Simulation summary

At the r2SCAN meta-GGA level, C at the (20-21)[1-210] symmetric tilt grain boundary of hcp Ru (one solute atom per 0.72 nm²) (remark: this method missed its lab check) shows an energy change on moving the solute from an interstitial site in bulk Ru to the most stable segregation site of -1.26 eV.